rev-vdW-DF2//r2SCAN+rVV10 predicts that the reaction [O]* + Ru(tmm)(CO)3 → [O]Ru(tmm)(CO)2* + CO (Ru(tmm)(CO)3 = tricarbonyl(trimethylenemethane)ruthenium) at a full inhibitor layer of acetic acid (bound by AcOH → C2H3O* + O* + ½ H2; 3.9 per nm²), less one molecule per cell, on bare (110) face of molybdenum (surface cell area 1.54 nm²) (remark: not checked against measurements; from a constrained structure, not a true saddle; the top may be a constrained point on the way into the layer) has a transition-state energy (relative to the separated reactants) of 0.31 eV.
PBEsol ΔSCF on r2SCAN+rVV10 geometries predicts that a C atom (in C8H25N4Zr; bonded to 3 H and N; one of 8 alike) of reacted Zr(NMe2)4 (turned into C8H25N4Zr (with H from the slab, on Ga and O)) on non-crystalline InGaZnO$_{4}$ carrying 6.9 OH per nm² of surface (adsorbate coverage of 0.86 per nm²) (remark: its lab check passed, but had no case like this; one small patch, and a learned potential made the glass; the surface is metastable, as it has a lower form; other products may be lower) has a core-level C 1s binding energy (from the vacuum level of the adsorbate-free surface, calibrated to one measured line) of 290.26 eV.
rev-vdW-DF2//r2SCAN+rVV10 predicts that the reaction HCl(g) → HCl(surface, split or whole) on m-ZrO$_{2}$($\bar{1}$11), initially bare, θ(HCl) = 3.0 nm⁻² (1.33 nm² supercell) (remark: not checked against measurements) has a mean reaction energy (from zero up to this coverage) of -1.69 eV and a mean reaction energy (from 1.5 per nm² up to this coverage) of -1.52 eV.
RPBE//rev-vdW-DF2 gives RuO$_{3}$* dissociation to RuO$_{2}$* + O* on I/Ru(0001) with 5.9 I atoms/nm² (supercell area of 1.02 nm²) (remark: this method puts whole depositions too far uphill) a reaction energy (each species adsorbed separately) of -0.94 eV.
rev-vdW-DF2//r2SCAN+rVV10 predicts that the reaction Si-H* + HfCp(NMe2)3 → Si-NMe2* + HfH(C5H5)(NMe2)2 (HfCp(NMe2)3 = (cyclopentadienyl)tris(dimethylamido)hafnium) on H-terminated Si(100)-(2×1), one H per surface dimer atom (surface cell area 1.18 nm²) (remark: not checked against measurements) has a reaction energy (from the separated reactants to the adsorbed products) of -0.24 eV, a reaction energy (from the separated reactants to the separated products) of 0.33 eV and a desorption energy of the gaseous product of 0.57 eV.
PBEsol + Boltzmann transport with a constant mean free path gives CsCl-type PtSc (cell and coordinates from the r²SCAN meta-GGA) (remark: the same calculation in r2SCAN missed its lab check; the lattice has imaginary phonons at 295 K in one or more functionals) an ordinary weak-field Hall coefficient at 295 K (negative if electron-like) of -0.500 ×10⁻¹⁰ m³/C.
r2SCAN+rVV10 predicts that Er-doped tetragonal (P42/nmc) HfO$_{2}$ with Er on 6.25% of cation sites and compensating vacancies on 1.56% of O sites (film constrained in plane to the (111) net of the polar phase, biaxially strained by +2%, own lowest-energy orientation, alloy modeled by one Hf$_{30}$Er$_{2}$O$_{63}$ SQS) (remark: the tetragonal cell is distorted, and is tetragonal only on average) has an effective coordination number of Er of 7.5, a mean bond length of Er of 2.317 Å, an effective coordination number of Hf of 6.5, a mean bond length of Hf of 2.132 Å, an effective coordination number of O of 3.4 and a mean bond length of O of 2.142 Å.
binary-encounter-Bethe (BEB) theory on Hartree-Fock orbitals with an ωB97M-V threshold gives gaseous Ti(NMe2)4 (name: tetrakis(dimethylamido)titanium (TDMAT)) (remark: not checked against measurements; Hartree-Fock's electronic state may differ from DFT's) a total electron-impact ionization cross section at 8 eV of 0.211 Å², a total electron-impact ionization cross section at 10 eV of 1.24 Å², a total electron-impact ionization cross section at 12 eV of 2.56 Å², a total electron-impact ionization cross section at 15 eV of 5.35 Å², a total electron-impact ionization cross section at 20 eV of 12.5 Å² and a total electron-impact ionization cross section at 30 eV of 23.5 Å².